Computed values

We ran PBEsol on rhombohedral Mg₃Hg₂SeTe₄ (space group R3m) and found that its hole effective mass (harmonic mean over directions) is 0.142 m0.

We ran PBEsol on tetragonal BaCe₄Y₄ (space group I4/mmm) and found that its lowest zone-center optical phonon frequency (negative if imaginary) is 57.14 1/cm.

We ran MACE-MPA-0 (machine-learned potential) on Mg2HgZnSe3S (space group Cm) (at 3 GPa) and found that its cell volume per atom is 24.7 A^3/atom.

When monoclinic Ba₆Se₄S (space group C2/m) is calculated with vdW-DF3-opt1, the calculated electronic band gap is 0.00 eV.

We ran r²SCAN on orthorhombic MgSc₅Ni₃Ag₃ (space group Imm2) and found that its calculated electronic band gap is 0.00 eV.

When orthorhombic V₅Co (space group Cmmm) is calculated with PBEsol, the calculated electronic band gap is 0.00 eV.

We ran PBEsol on Pb6S2SeTe3 (space group Pmmm) (remark: without LO-TO splitting) and found that its highest-frequency Γ mode without LO–TO splitting is 177 1/cm.

When monoclinic Pd₅Mg (space group C2/m) is calculated with EAM (force field), the K0 is 156 GPa.

We ran SevenNet-0 (machine-learned potential) on orthorhombic Mn₅Rh (space group Amm2) and found that its lowest zone-center optical phonon frequency (negative if imaginary) is 87.67 1/cm.

When hexagonal Zr₂MoC₂ (space group P6̄m2) is calculated with BEEF-vdW, the density of states within about 0.2 eV of the Fermi energy is 0.392 states/eV per atom.

When trigonal InSbSSe₂ (space group P3m1) is calculated with rev-vdW-DF2, the hole effective mass (harmonic mean over directions) is 0.441 m0, the Hill shear modulus is 15.28 GPa, the Hill Young's modulus EH is 40.10 GPa, the elastic tensor component C11 is 79.41 GPa and the elastic tensor component C12 is 34.49 GPa.

When TaMoRuRh5 (space group Pmm2) is calculated with r²SCAN, the calculated density is 12.97 g/cm^3, the average distance from each atom to its closest neighbor is 2.687 Å, the cell parameter a is 3.834 Å, the cell length b is 3.881 Å, the unit-cell parameter c is 7.680 Å and the mean distance d_avg of the 12 nearest atoms from the Rh site is 2.725 Å.